Ba3In(BO3)3 [R-3]
functional: r2SCAN
average partial charge on barium by Bader partitioning: 1.62 e
average partial charge on indium by Bader partitioning: 2.02 e
average partial charge on boron by Bader partitioning: 2.39 e
average partial charge on oxygen by Bader partitioning: -1.56 e

Ba₃Au₃In₈ intermetallic [Immm, no. 71]
functional: r2SCAN
average partial charge on barium by Bader partitioning: 1.24 e
average partial charge on gold by Bader partitioning: -1.00 e
average partial charge on indium by Bader partitioning: -0.09 e

barium indium iridium oxide (Ba₄InIrO₈) [Cmmm, no. 65]
functional: r2SCAN
average partial charge on barium by Bader partitioning: 1.55 e
average partial charge on indium by Bader partitioning: 1.93 e
average partial charge on iridium by Bader partitioning: 1.99 e
average partial charge on oxygen by Bader partitioning: -1.27 e

ScTiPdPt intermetallic [F-43m, no. 216]
functional: r2SCAN
average partial charge on scandium by Bader partitioning: 1.65 e
average partial charge on titanium by Bader partitioning: 1.48 e
average partial charge on palladium by Bader partitioning: -1.21 e
average partial charge on platinum by Bader partitioning: -1.91 e